Calculated properties

At the RPBE level, Cu1 Pd1 [Pm-3m, cubic] ([100] tensile deformation with full transverse and shear relaxation) (remark: so low a stress is rough, and there may be a later peak) shows a true stress σ at a tensile strain of 1% of 0.37 GPa and a true stress σ at a tensile strain of 2.5% of 0.80 GPa.
At the DFT (PBEsol) level, B1 P1 [F-43m, cubic] ([100] tensile deformation with full transverse and shear relaxation) shows a true stress σ at a tensile strain of 1% of 3.17 GPa, a true stress σ at a tensile strain of 2.5% of 7.92 GPa, a true stress σ at a tensile strain of 5% of 15.8 GPa, a true stress σ at a tensile strain of 7.5% of 23.5 GPa, a true stress σ at a tensile strain of 10% of 30.9 GPa and a true stress σ at a tensile strain of 12.5% of 37.9 GPa.
According to RPBE, O2 Zr1 [Pca2_1, orthorhombic] (polar o-phase (b < c < a setting), uniaxial tensile stress along [100], lateral stresses relaxed) has a true stress σ at a tensile strain of 1% of 1.58 GPa, a true stress σ at a tensile strain of 1.38% of 1.98 GPa, a true stress σ at a tensile strain of 1.75% of 2.24 GPa and a true stress σ at a tensile strain of 2.1% of 2.28 GPa.
According to DFT (PBEsol), Cd1 S1 [P6_3mc, hexagonal] (hexagonal wurtzite, tensile loading parallel to [10-10], cell otherwise free to deform) has a true stress σ at a tensile strain of 15% of 8.02 GPa, a true stress σ at a tensile strain of 17.5% of 9.02 GPa, a true stress σ at a tensile strain of 20% of 9.60 GPa and a true stress σ at a tensile strain of 20.6% of 9.63 GPa.
At the RPBE level, ordered B-for-In substitution (1 per 8 In sites) in In1 P1 [F-43m, cubic] (neutral In7BP8 supercell, space group F-43m, uniaxial tension along [111], all other stress components relaxed) shows a true stress σ at a tensile strain of 1% of 1.00 GPa, a true stress σ at a tensile strain of 1.75% of 1.74 GPa, a true stress σ at a tensile strain of 2.1% of 2.09 GPa, a true stress σ at a tensile strain of 2.5% of 2.45 GPa, a true stress σ at a tensile strain of 3.1% of 2.98 GPa and a true stress σ at a tensile strain of 3.8% of 3.52 GPa.
At the RPBE level, Al1 N1 Ti2 [P6_3/mmc, hexagonal] (MAX phase, [2-1-10] uniaxial tension, transverse stresses relaxed) shows a true stress σ at a tensile strain of 15% of 24.4 GPa and a true stress σ at a tensile strain of 17.5% of 26.6 GPa.
At the RPBE level, In1 N1 [P6_3mc, hexagonal] (hexagonal wurtzite, tensile loading parallel to [0001], cell otherwise free to deform) shows a true stress σ at a tensile strain of 14.2% of 18.2 GPa, a true stress σ at a tensile strain of 15% of 18.1 GPa, a true stress σ at a tensile strain of 15.6% of 17.9 GPa, a true stress σ at a tensile strain of 16.2% of 17.6 GPa and a true stress σ at a tensile strain of 17.5% of 16.2 GPa.
At the r2SCAN meta-GGA level, Al1 C1 Ti2 [P6_3/mmc, hexagonal] (MAX phase, [2-1-10] uniaxial tension, transverse stresses relaxed) shows a true stress σ at a tensile strain of 1% of 2.94 GPa, a true stress σ at a tensile strain of 2.5% of 7.06 GPa, a true stress σ at a tensile strain of 5% of 13.2 GPa, a true stress σ at a tensile strain of 7.5% of 18.5 GPa, a true stress σ at a tensile strain of 10% of 23.0 GPa and a true stress σ at a tensile strain of 12.5% of 26.7 GPa.